Calculated properties

RbInSnBr6 (P312) was studied in DFT (r2SCAN), where its mean electronic relative permittivity equals 3.302 and its long-wavelength refractive index (mean over directions) equals 1.817. Within DFT-PBEsol, K2 S4 Zn1 Zr1 (P2/m) (remark: doubtful) is found to have a mean electronic relative permittivity of 6.872 and a long-wavelength refractive index (mean over directions) of 2.622.